{"compound": "rhombohedral KIrF6", "space_group": "R-3", "method": "DFT-r2SCAN", "shear modulus [GPa]": 10, "Young's modulus [GPa]": 26}